DFT results

| Crystal | Symmetry | Functional | Result |
|---|---|---|---|
| ordered NaCd0.5Zn0.5P | P21/m | DFT-HSE06 | calculated band gap 1.30 eV |
| Mg4 P1 S4 Sc1 | P42/m | a calculation of effective masses (r2SCAN on HSE06's structure, without spin-orbit coupling) | mean hole mass 0.55 mₑ; density-of-states mass of the electrons 1.70 mₑ; electron mass in the lightest direction 0.36 mₑ; electron mass in the heaviest direction 9.25 mₑ; electrons' distance to the next band at their edge 0.25 eV; density-of-states mass of the holes 2.02 mₑ |
| LiMg4Sb3 | R-3m | DFT-r2SCAN | electron mass in the lightest direction 0.21 mₑ; electron mass in the heaviest direction 1.37 mₑ; density-of-states mass of the electrons 1.02 mₑ; electrons' distance to the next band at their edge 0.72 eV; electrons' least distance to the next band, among the states near their edge 0.30 eV; hole mass in the lightest direction 0.16 mₑ |
| Cs1 F2 In1 | C2/c | DFT-HSE06 | calculated band gap 3.27 eV |